Simulation summary

* a-HfO2 slab with 6.7 surface OH per nm², tetrakis(tert-butoxo)hafnium adsorbed on a full inhibitor layer of bis(dimethylamino)dimethylsilane (bound by SiMe2(NMe2)2 + H* → SiC4H12N* + C2H7N; 1.7 per nm²), less one molecule per cell,, simulation cell cross-section 1.19 nm²: transition-state theory on optB88-vdW//r2SCAN+rVV10 (remark: not checked against measurements; crowded by its periodic images; one patch of a glass that a learned potential made; with estimated vibrations) Arrhenius activation energy of molecular desorption (250 °C) 1.73 eV, log10 of the rate constant of molecular desorption in s⁻¹ (150 °C) 0.3, log10 of the rate constant of molecular desorption in s⁻¹ (250 °C) 4.2, log10 of the rate constant of molecular desorption in s⁻¹ (350 °C) 6.9